## amorphous multicomponent oxide with In, Ga and Zn cations in a mole ratio of 4:2:3, O atom (bonded to 2 In and 2 Zn at 1.90 to 2.27 Å), defect-free, quenched sample 1
r2SCAN meta-GGA results
remark: such values missed their lab check; a learned potential made the glass; the sign means little, as η is near 1
¹⁷O quadrupole coupling C_Q (eQV_zz/h): -1.25 MHz
quadrupole asymmetry parameter η: 0.93

## amorphous multicomponent oxide with In, Ga and Zn cations in a mole ratio of 1:3:2, O atom (bonded to 2 In, 1 Ga and 1 Zn at 2.00 to 2.24 Å), defect-free, quenched sample 2
HSE06 on r²SCAN geometries results
remark: such values missed their lab check; a learned potential made the glass
¹⁷O quadrupole coupling C_Q (eQV_zz/h): -3.21 MHz

## a-In-Zn-O (cation ratio In:Zn = 1:1), O atom (bonded to 4 Zn; 2.94 Å from the defect) at an O vacancy (charge +2; the missing O was bonded to 2 In and 1 Zn; nearest metals In at 2.0 Å, In at 2.1 Å, Zn at 2.8 Å, Zn at 3.3 Å and Zn at 3.5 Å)
r2SCAN meta-GGA results
remark: such values missed their lab check; a learned potential made the glass
¹⁷O quadrupole coupling C_Q (eQV_zz/h): 2.74 MHz
quadrupole asymmetry parameter η: 0.76

## amorphous InGaZnO4 with a low mass density of 5.53 g cm⁻³, O atom (bonded to 3 In and 1 Ga at 1.93 to 2.34 Å), defect-free, quenched sample 7
LAK on r²SCAN geometries results
remark: such values missed their lab check; a learned potential made the glass
¹⁷O quadrupole coupling C_Q (eQV_zz/h): -1.72 MHz

## amorphous multicomponent oxide with In, Ga and Zn cations in a mole ratio of 2:1:2, O atom (bonded to 2 In, 1 Ga and 1 Zn; 3.92 Å from the defect) at an O vacancy (charge 0; the missing O was bonded to 3 In and 1 Ga; nearest metals Ga at 1.8 Å, In at 2.0 Å, In at 2.4 Å, In at 2.5 Å and Ga at 3.5 Å)
HSE06 on r²SCAN geometries results
remark: such values missed their lab check; a learned potential made the glass; the sign means little, as η is near 1
¹⁷O quadrupole coupling C_Q (eQV_zz/h): -0.97 MHz

## a-In-Ga-O (cation ratio In:Ga = 1:5), O atom (bonded to 1 In and 2 Ga; 2.72 Å from the defect) at an O vacancy (charge 0; the missing O was bonded to 3 Ga; nearest metals Ga at 1.4 Å, Ga at 1.5 Å, Ga at 2.3 Å, Ga at 2.7 Å and Ga at 3.4 Å)
HSE06 on r²SCAN geometries results
remark: such values missed their lab check; a learned potential made the glass; includes a lasting rearrangement of the glass
¹⁷O quadrupole coupling C_Q (eQV_zz/h): -6.30 MHz

## a-In-Zn-O (cation ratio In:Zn = 1:3), O atom (bonded to 2 In and 2 Zn; 2.82 Å from the defect) at an O vacancy holding one H (charge -1; as H on metal; the missing O was bonded to 3 In and 1 Zn; nearest metals In at 1.7 Å, Zn at 2.0 Å, Zn at 2.2 Å, Zn at 2.7 Å and Zn at 3.0 Å)
LAK on r²SCAN geometries results
remark: such values missed their lab check; a learned potential made the glass; it may ionize in a larger cell; metals trap two of the electrons, and in HSE06 such forms are almost never as stable as charge +1
¹⁷O quadrupole coupling C_Q (eQV_zz/h): 1.70 MHz

## a-Ga-Zn-O (cation ratio Ga:Zn = 2:1), O atom (bonded to 2 Ga and 1 Zn; 2.89 Å from the defect) at interstitial H (charge -1; as H on metal; nearest metals Ga at 1.6 Å, Ga at 2.1 Å, Ga at 2.9 Å, Zn at 3.1 Å and Zn at 3.2 Å)
r2SCAN meta-GGA results
remark: such values missed their lab check; a learned potential made the glass; usually not the lowest form at this charge; includes a lasting rearrangement of the glass; the sign means little, as η is near 1
¹⁷O quadrupole coupling C_Q (eQV_zz/h): -4.20 MHz
quadrupole asymmetry parameter η: 0.96

## amorphous multicomponent oxide with In, Ga and Zn cations in a mole ratio of 1:1:4, O atom (bonded to 1 In and 3 Zn; 2.29 Å from the defect) at interstitial H (charge +1; as a hydroxyl; nearest metals Zn at 2.3 Å, Zn at 2.4 Å, Zn at 2.5 Å, Zn at 2.6 Å and In at 2.7 Å)
HSE06 on r²SCAN geometries results
remark: such values missed their lab check; a learned potential made the glass; the sign means little, as η is near 1
¹⁷O quadrupole coupling C_Q (eQV_zz/h): -2.72 MHz

## amorphous multicomponent oxide with In, Ga and Zn cations in a mole ratio of 5:1:3, O atom (bonded to 2 In and 1 Zn; 3.18 Å from the defect) at interstitial H (charge -1; as a hydroxyl; nearest metals Zn at 2.6 Å, In at 2.8 Å, In at 2.9 Å, In at 3.1 Å and In at 3.1 Å)
r2SCAN meta-GGA results
remark: such values missed their lab check; a learned potential made the glass; metals trap two of the electrons, and in HSE06 such forms are almost never as stable as charge +1; includes a lasting rearrangement of the glass
¹⁷O quadrupole coupling C_Q (eQV_zz/h): 5.18 MHz
quadrupole asymmetry parameter η: 0.65

## amorphous multicomponent oxide with In, Ga and Zn cations in a mole ratio of 1:1:2, O atom (bonded to 1 In, 1 Ga and 2 Zn at 1.82 to 2.54 Å), defect-free, quenched sample 6
r²SCAN with semicore states results
remark: such values missed their lab check; a learned potential made the glass; the sign means little, as η is near 1
¹⁷O quadrupole coupling C_Q (eQV_zz/h): -2.89 MHz

## amorphous multicomponent oxide with In, Ga and Zn cations in a mole ratio of 3:1:1, O atom (bonded to 1 In, 1 Ga and 1 Zn; 2.44 Å from the defect) at interstitial H (charge -1; as H on metal; nearest metals Ga at 1.7 Å, In at 1.8 Å, Zn at 2.7 Å, In at 3.2 Å and In at 3.3 Å)
LAK on r²SCAN geometries results
remark: such values missed their lab check; a learned potential made the glass; usually not the lowest form at this charge
¹⁷O quadrupole coupling C_Q (eQV_zz/h): 3.34 MHz

## amorphous multicomponent oxide with In, Ga and Zn cations in a mole ratio of 3:1:2, O atom (bonded to 2 In and 1 Ga at 1.82 to 2.15 Å), defect-free, quenched sample 3
r²SCAN with semicore states results
remark: such values missed their lab check; a learned potential made the glass
¹⁷O quadrupole coupling C_Q (eQV_zz/h): 4.41 MHz

## amorphous multicomponent oxide with In, Ga and Zn cations in a mole ratio of 10:1:1, O atom (bonded to 3 In; 3.86 Å from the defect) at an O vacancy holding one H (charge +1; as H on metal; the missing O was bonded to 3 In and 1 Zn; nearest metals In at 2.1 Å, In at 2.2 Å, Zn at 2.4 Å, In at 2.8 Å and In at 3.4 Å)
LAK on r²SCAN geometries results
remark: such values missed their lab check; a learned potential made the glass; the sign means little, as η is near 1
¹⁷O quadrupole coupling C_Q (eQV_zz/h): -4.26 MHz

## amorphous multicomponent oxide with In, Ga and Zn cations in a mole ratio of 1:2:1, O atom (bonded to 1 In, 1 Ga and 1 Zn at 1.79 to 2.11 Å), defect-free, quenched sample 4
HSE06 on r²SCAN geometries results
remark: such values missed their lab check; a learned potential made the glass
¹⁷O quadrupole coupling C_Q (eQV_zz/h): 4.99 MHz

## a-In-Zn-O (cation ratio In:Zn = 5:1), O atom (bonded to 3 In; 3.50 Å from the defect) at an O vacancy holding two H (charge +2; as one H on metal and a hydroxyl; the missing O was bonded to 3 In; nearest metals In at 2.1 Å, In at 2.1 Å, In at 2.3 Å, In at 3.4 Å and In at 3.6 Å)
LAK on r²SCAN geometries results
remark: such values missed their lab check; a learned potential made the glass; includes a lasting rearrangement of the glass
¹⁷O quadrupole coupling C_Q (eQV_zz/h): 4.09 MHz

## amorphous In-Ga oxide (In:Ga = 1:1), O atom (bonded to 3 In and 1 Ga; 3.58 Å from the defect) at interstitial H (charge -1; as H on metal; nearest metals Ga at 1.7 Å, In at 2.0 Å, Ga at 2.7 Å, In at 3.3 Å and In at 3.3 Å)
HSE06 on r²SCAN geometries results
remark: such values missed their lab check; a learned potential made the glass; usually not the lowest form at this charge; the sign means little, as η is near 1
¹⁷O quadrupole coupling C_Q (eQV_zz/h): 2.23 MHz

## amorphous multicomponent oxide with In, Ga and Zn cations in a mole ratio of 2:2:1, O atom (bonded to 1 In and 2 Ga at 1.82 to 2.34 Å), defect-free, quenched sample 7
LAK on r²SCAN geometries results
remark: such values missed their lab check; a learned potential made the glass
¹⁷O quadrupole coupling C_Q (eQV_zz/h): -4.66 MHz

## amorphous multicomponent oxide with In, Ga and Zn cations in a mole ratio of 5:1:6, O atom (bonded to 2 In and 2 Zn; 3.71 Å from the defect) at interstitial H (charge +1; as a hydroxyl; nearest metals Zn at 2.3 Å, In at 2.4 Å, In at 2.5 Å, Zn at 2.6 Å and In at 3.0 Å)
LAK on r²SCAN geometries results
remark: such values missed their lab check; a learned potential made the glass
¹⁷O quadrupole coupling C_Q (eQV_zz/h): 1.42 MHz

## amorphous multicomponent oxide with In, Ga and Zn cations in a mole ratio of 2:3:1, O atom (bonded to 1 In, 1 Ga and 2 Zn; to 1 In, 1 Ga and 1 Zn without the defect; 3.67 Å from the defect) at an O vacancy holding two H (charge 0; as two H on metals; the missing O was bonded to 2 In, 1 Ga and 1 Zn; nearest metals In at 1.8 Å, Ga at 2.1 Å, Zn at 2.4 Å, In at 2.4 Å and In at 3.4 Å)
HSE06 on r²SCAN geometries results
remark: such values missed their lab check; a learned potential made the glass
¹⁷O quadrupole coupling C_Q (eQV_zz/h): -4.69 MHz

## amorphous multicomponent oxide with In, Ga and Zn cations in a mole ratio of 1:3:6, O atom (bonded to 1 In and 2 Zn; 3.56 Å from the defect) at interstitial H (charge -1; as a hydroxyl; nearest metals Zn at 2.4 Å, Zn at 2.7 Å, In at 2.7 Å, In at 2.7 Å and In at 2.8 Å)
HSE06 on r²SCAN geometries results
remark: such values missed their lab check; a learned potential made the glass; metals trap two of the electrons, and in HSE06 such forms are almost never as stable as charge +1; includes a lasting rearrangement of the glass
¹⁷O quadrupole coupling C_Q (eQV_zz/h): 5.19 MHz

## a-In-Zn-O (cation ratio In:Zn = 2:1), O atom (bonded to 2 In and 1 Zn; 3.61 Å from the defect) at an O vacancy holding two H (charge 0; as two H on metals; the missing O was bonded to 4 In; nearest metals In at 2.1 Å, In at 2.2 Å, In at 2.7 Å, In at 3.0 Å and In at 3.5 Å)
r2SCAN meta-GGA results
remark: such values missed their lab check; a learned potential made the glass; the structure isn't a minimum in HSE06
¹⁷O quadrupole coupling C_Q (eQV_zz/h): 5.14 MHz
quadrupole asymmetry parameter η: 0.08